Calculated properties

Crystal, Symmetry, Case, Functional, Remark, Result
NbO7SbSr2, Cm, -, DFT-PBEsol, -, calculated band gap 2.26 eV
BiS6Sc3, P2_1/m, "(010) slab, film 7.5 angstroms in thickness", r2SCAN+rVV10, -, ionisation energy 6.01 eV
InMg2Y3, P-3m1, -, DFT-r2SCAN, -, unit cell dimension a 5.346 Å; cell length c 6.557 Å
CaN6Y3Zr2, C2/m, "(100) slab, film 21.3 angstroms in thickness", MS-PBEl, -, vacuum work function 2.32 eV
Al2SrTe4, I422, "(100) slab, film 12.3 angstroms in thickness", DFT-PBEsol, -, surface energy per unit area 0.21 J/m2
Bi2GeTe4, R-3m, "W-for-Bi substitution, substitution level 1/8", r2SCAN+rVV10, -, substitutional energy 2.05 eV
Pd8Cd3Ga, P1, -, DFT-HSE06, -, E_form -0.56 eV per atom
Ta2BP, P63/mmc, "neutral P interstitial, 32-atom cell", SCAN, -, DOS near E_F (about ±0.4 eV) 0.277 states/eV per atom
PdSiTi, Pnma, "Ag-for-Pd substitution, substitution level 1/8", DFT-r2SCAN, -, unit cell dimension a 6.346 Å; unit-cell parameter b 3.779 Å; cell length c 7.413 Å; mean distance between the dopant and its 12 nearest neighbours 2.777 Å; relative change in mean atomic volume 0.789 %
AuS2Sb, P-1, "(100) slab, film 10.7 angstroms in thickness", DFT-r2SCAN, -, surface energy per unit area 0.21 J/m2
Cl6PoRb2, I4/m, "(101) slab, film 6.0 angstroms in thickness", HSEsol, -, calculated band gap 4.40 eV
Mg3TiRh4, R-3m, "(10-10) surface, 3.8 Å film", DFT-PBEsol, doubtful, DOS near E_F (about ±0.2 eV) 0.744 states/eV per atom
Zn8N4H3F, C222, -, DFT (LDA), doubtful: it includes the strain energy of another functional's geometry, enthalpy of mixing ΔH_mix from the I41/amd end members Zn2NF and Zn2NH -8.945 meV per atom
Au5Ga2Ge2, C2/m, "Si-for-Ga substitution, substitution level 1/6", DFT-r2SCAN, -, substitutional energy 0.69 eV
Bi2SSe2, Pnma, "(001) slab, film 11.5 angstroms in thickness", DFT-r2SCAN, -, ionisation energy 5.71 eV
tetragonal AlPt3, P4/mbm, "Hf-for-Al substitution, substitution level 1/8", DFT-r2SCAN, -, unit cell dimension a 5.523 Å; cell length c 7.814 Å; mean distance between the dopant and its 10 nearest neighbours 2.788 Å; relative change in mean atomic volume 1.011 %